LAK with a full core hole on r²SCAN geometries gives an O atom (neighbours Ga at 1.82 Å (which has 4 O), In at 2.10 Å (4 O), In at 2.23 Å (5 O); 3.16 Å from the defect) at an O vacancy (charge +2; the missing O was bonded to 1 In and 2 Zn; nearest metals In at 2.3 Å, Zn at 2.5 Å, Zn at 2.8 Å, Ga at 3.2 Å and Ga at 3.4 Å) in low-density a-InGaZnO4 (ρ = 4.75 g/cm³) (1 eV broadening applied, energy calibrant: measured ZnO peak) (remark: such values missed their lab check; a learned potential made the glass) an O K-edge absorption threshold (taken at a cross-section of 0.25 Mb) of 530.32 eV, a center of mass of the O K-edge XAS spectrum between 528 and 548 eV of 538.12 eV, an E_peak (O K-edge XAS, peak 1 of 6) of 530.6 eV, an energy of the 2nd of 6 peaks in the O K-edge XANES of 532.3 eV, an O K-edge XANES peak position (peak 3 of 6) of 533.8 eV and an O K-edge XAS peak position (4th of 6 peaks) of 538.2 eV.